Calculated properties

Q: What does phonons alone in PBEsol, at 300 K give for K2Mo3ReO12 (Fmmm)?
A: The electron mean free path λ (300 K) is 15.6 nm.

Task: estimate the phonons alone in PBEsol, at 300 K result for MgCoAl₄ (Pmma).
Answer: electron mean free path λ (300 K) 13.3 nm

Task: estimate the phonons alone in PBEsol, at 300 K result for Pd6Zn7 (Immm).
Answer: electron mean free path λ (300 K) 23.6 nm

Q: What does phonons alone in PBEsol, at 300 K give for Dy₂IrAg (Fm3̄m)?
A: The electron mean free path λ (300 K) is 8.3 nm.

Task: estimate the phonons alone in PBEsol, at 300 K result for Ti5Cd2C3 (R-3m).
Answer: electron mean free path λ (300 K) 9.7 nm

Task: estimate the phonons alone in PBEsol, at 300 K result for CsKCl (R3m).
Answer: electron mean free path λ (300 K) 23.3 nm

Q: What does phonons alone in PBEsol, at 300 K give for NbMo₂ (I4/mmm)?
A: The electron mean free path λ (300 K) is 18.2 nm.

Q: What does phonons alone in PBEsol, at 300 K give for Cu₆Zn₂Al (Immm)?
A: The electron mean free path λ (300 K) is 20.1 nm.

Q: What does phonons alone in PBEsol, at 300 K give for BiRe2O6 (C2/c)?
A: The electron mean free path λ (300 K) is 8.3 nm.

Task: estimate the phonons alone in PBEsol, at 300 K result for Co4Be17Al3 (P-43m).
Answer: electron mean free path λ (300 K) 13.6 nm

Task: estimate the phonons alone in PBEsol, at 300 K result for Sc₈N₇ (Fm3̄m).
Answer: electron mean free path λ (300 K) 15.1 nm

Q: What does phonons alone in PBEsol, at 300 K give for ErHgTl (P6₃mc)?
A: The electron mean free path λ (300 K) is 15.1 nm.